Crystal & Symmetry & Case & Theory & Electronic DOS in a window of about ±0.4 eV centered on the Fermi energy [states/eV per atom] \\
\hline
ordered NbWS₂.₅Se₁.₅ & Pm & As_S defect (site 2 of 5), 1 out of 10 & HSE12s & 0.375 \\